Relaxed structures from a DFT study of the reaction Si2H5* + H* → SiH2* + SiH4(g) (elimination from an adsorbed fragment; the group's SiH3 leaves with the other site's H, and its Si atom bonds to that site) at neighbouring atoms of two dimers in one row (Ge-Si2H5 and Ge-H) on otherwise H-covered Ge(001)-2×1

They can include metastable forms and reference structures, such as a clean host or a free molecule. Learned potentials proposed many of the starting structures, and made any amorphous part.

A slab (Ge112H52Si2), relaxed in r2SCAN+rVV10 with the first 64 atoms held:
166
Lattice="16.001 0 0 0 16.001 0 0 0 27.5" pbc="T T F"
H 2 0.829 6
H 6 0.829 6
H 10.001 0.829 6
H 14.001 0.829 6
H 2 3.171 6
H 6 3.171 6
H 10.001 3.171 6
H 14.001 3.171 6
H 2 4.829 6
H 6 4.829 6
H 10.001 4.829 6
H 14.001 4.829 6
H 2 7.171 6
H 6 7.171 6
H 10.001 7.171 6
H 14.001 7.171 6
H 2 8.83 6
H 6 8.83 6
H 10.001 8.83 6
H 14.001 8.83 6
H 2 11.172 6
H 6 11.172 6
H 10.001 11.172 6
H 14.001 11.172 6
H 2 12.83 6
H 6 12.83 6
H 10.001 12.83 6
H 14.001 12.83 6
H 2 15.172 6
H 6 15.172 6
H 10.001 15.172 6
H 14.001 15.172 6
Ge 2 2 7
Ge 6 2 7
Ge 10.001 2 7
Ge 14.001 2 7
Ge 2 6 7
Ge 6 6 7
Ge 10.001 6 7
Ge 14.001 6 7
Ge 2 10.001 7
Ge 6 10.001 7
Ge 10.001 10.001 7
Ge 14.001 10.001 7
Ge 2 14.001 7
Ge 6 14.001 7
Ge 10.001 14.001 7
Ge 14.001 14.001 7
Ge 0 2 8.414
Ge 4 2 8.414
Ge 8.001 2 8.414
Ge 12.001 2 8.414
Ge 0 6 8.414
Ge 4 6 8.414
Ge 8.001 6 8.414
Ge 12.001 6 8.414
Ge 0 10.001 8.414
Ge 4 10.001 8.414
Ge 8.001 10.001 8.414
Ge 12.001 10.001 8.414
Ge 0 14.001 8.414
Ge 4 14.001 8.414
Ge 8.001 14.001 8.414
Ge 12.001 14.001 8.414
Ge 4.031 0 9.823
Ge 7.969 0 9.823
Ge 12.031 0 9.824
Ge 15.969 0 9.823
Ge 4.031 4 9.822
Ge 7.969 4 9.822
Ge 12.034 3.999 9.822
Ge 15.969 4.001 9.824
Ge 4.031 8 9.822
Ge 7.969 8.001 9.822
Ge 12.034 8 9.821
Ge 15.97 8.001 9.823
Ge 4.03 12.001 9.822
Ge 7.969 12.001 9.822
Ge 12.033 12.001 9.822
Ge 15.969 12 9.823
Ge 2 0 11.15
Ge 10.002 3.997 11.146
Ge 10.002 8 11.145
Ge 10.002 12.004 11.146
Ge 10 0 11.152
Ge 2 4 11.15
Ge 2 8 11.151
Ge 2 12 11.15
Ge 6 0 11.32
Ge 14 0 11.322
Ge 5.999 3.999 11.319
Ge 14 4.001 11.323
Ge 5.999 8.001 11.318
Ge 14.001 8 11.321
Ge 5.999 12.002 11.319
Ge 14 12 11.323
Ge 2 2 12.513
Ge 10 2.001 12.515
Ge 2 6.001 12.514
Ge 10.006 5.998 12.504
Ge 2.001 10 12.515
Ge 10.005 10.002 12.505
Ge 1.999 14.001 12.513
Ge 9.999 14 12.515
Ge 6 2 12.783
Ge 13.999 2.001 12.785
Ge 5.999 6 12.779
Ge 13.999 6.002 12.787
Ge 5.998 10.001 12.779
Ge 13.999 9.998 12.786
Ge 6 14.001 12.783
Ge 13.999 14 12.785
Ge 0.118 2 14.074
Ge 3.882 2 14.073
Ge 8.117 2.003 14.074
Ge 11.881 2.001 14.076
Ge 0.119 6.001 14.075
Ge 3.884 6 14.074
Ge 8.123 6.006 14.055
Ge 11.877 6.001 14.074
Ge 0.119 10 14.075
Ge 3.884 10 14.074
Ge 8.121 9.996 14.056
Ge 11.877 10 14.074
Ge 0.118 14.001 14.073
Ge 3.882 14.001 14.073
Ge 8.116 13.999 14.075
Ge 11.88 13.999 14.075
Ge 0.752 0 15.334
Ge 3.248 0 15.334
Ge 8.75 0.001 15.335
Ge 11.246 0 15.335
Ge 0.754 4 15.335
Ge 3.249 4 15.334
Ge 8.747 4.009 15.329
Ge 11.242 4.002 15.336
Ge 0.755 8 15.336
Ge 3.251 8 15.336
Ge 11.227 8.001 15.332
Ge 0.753 12.001 15.335
Ge 3.249 12.001 15.335
Ge 8.747 11.993 15.33
Ge 11.243 11.999 15.336
Ge 8.721 8 15.35
H 0.217 -0.001 16.776
H 3.784 0 16.776
H 8.215 0 16.777
H 11.781 0 16.778
H 0.219 3.999 16.777
H 3.786 4.001 16.776
H 8.209 4.015 16.772
H 11.776 4.006 16.779
H 0.22 8 16.778
H 3.789 8 16.778
H 11.773 8.001 16.772
H 0.217 12.001 16.777
H 3.785 12.002 16.777
H 8.21 11.985 16.773
H 11.777 11.997 16.779
Si 7.733 7.981 17.523
H 6.84 6.793 17.621
H 6.891 9.2 17.674
H 10.221 6.701 18.983
H 10.235 9.114 19.073
Si 9.375 7.907 19.179
H 8.78 7.86 20.54
